Simulation summary

compound; symmetry; method; result
Bi4Sb2S9; C2/c; r²SCAN and r²SCAN+rVV10; "ε_∞ 10.0; ionic contribution to the dielectric constant 23.6; refractive index (RI) 3.17; birefringence δ 0.221; below-gap reflectance 0.270; optical polarizability 74.5 Å³ per formula unit"
hexagonal Al3BC3; P6_3/mmc; r²SCAN; "ε_∞ 6.15; ionic contribution to the dielectric constant 8.70; refractive index (RI) 2.48; birefringence δ 0.514; below-gap reflectance 0.181; optical polarizability 12.0 Å³ per formula unit"
rhombohedral BaIrF6; R-3; r²SCAN and HSE06; "ε_∞ 2.60; ionic contribution to the dielectric constant 4.93; refractive index (RI) 1.61; birefringence δ 0.062; below-gap reflectance 0.055; optical polarizability 9.49 Å³ per formula unit"
orthorhombic Ni2AlO2(BO3); Pbam; HSE06; "ε_∞ 3.60; refractive index (RI) 1.90; birefringence δ 0.106; below-gap reflectance 0.096; optical polarizability 8.88 Å³ per formula unit"
tetragonal Cd2TeSe; P-4m2; HSE06; "ε_∞ 6.63; refractive index (RI) 2.58; birefringence δ 0.003; below-gap reflectance 0.194; optical polarizability 19.6 Å³ per formula unit"
monoclinic Ag3CuF6; P2_1/c; r²SCAN and HSE06; "ε_∞ 5.20; ionic contribution to the dielectric constant 4.99; refractive index (RI) 2.28; birefringence δ 0.167; below-gap reflectance 0.152; optical polarizability 18.7 Å³ per formula unit"
triclinic C6H12CaO14P2; P-1; r²SCAN and r²SCAN+rVV10; "ε_∞ 2.51; ionic contribution to the dielectric constant 2.34; refractive index (RI) 1.58; birefringence δ 0.183; below-gap reflectance 0.051; optical polarizability 26.9 Å³ per formula unit"
monoclinic AuPO4; C2/c; HSE06; "ε_∞ 3.49; refractive index (RI) 1.87; birefringence δ 0.248; below-gap reflectance 0.092; optical polarizability 9.21 Å³ per formula unit"
RbZr2(PO4)3; R-3c; HSE06; "ε_∞ 2.77; refractive index (RI) 1.66; birefringence δ 0.029; below-gap reflectance 0.062; optical polarizability 23.7 Å³ per formula unit"
triclinic CuS2O6F2; P-1; HSE06; "ε_∞ 2.37; refractive index (RI) 1.54; birefringence δ 0.112; below-gap reflectance 0.045; optical polarizability 10.5 Å³ per formula unit"
triclinic Fe12O13; P1; HSE06; "ε_∞ 5.38; refractive index (RI) 2.32; birefringence δ 0.106; below-gap reflectance 0.158; optical polarizability 36.9 Å³ per formula unit"
Cs3W2Cl9; P63/mmc; r²SCAN+U+rVV10 and HSE06; "ε_∞ 3.12; ionic contribution to the dielectric constant 2.15; refractive index (RI) 1.77; birefringence δ 0.135; below-gap reflectance 0.077; optical polarizability 40.1 Å³ per formula unit"
double perovskite Ca2ScTaO6; -; r²SCAN; "ε_∞ 4.30; ionic contribution to the dielectric constant 25.7; refractive index (RI) 2.07; birefringence δ 0.018; below-gap reflectance 0.122; optical polarizability 15.2 Å³ per formula unit"
monoclinic Ba3CrSn2O9; C2/m; r²SCAN+U and HSE06; "ε_∞ 4.79; ionic contribution to the dielectric constant 23.9; refractive index (RI) 2.19; birefringence δ 0.099; below-gap reflectance 0.139; optical polarizability 26.8 Å³ per formula unit"
trigonal ScCrTeO6; P-31c; HSE06; "ε_∞ 4.11; refractive index (RI) 2.03; birefringence δ 0.156; below-gap reflectance 0.115; optical polarizability 12.2 Å³ per formula unit"
rhombohedral Ag3AsSe3; R3c; HSE06; "ε_∞ 8.04; refractive index (RI) 2.84; birefringence δ 0.337; below-gap reflectance 0.229; optical polarizability 28.1 Å³ per formula unit"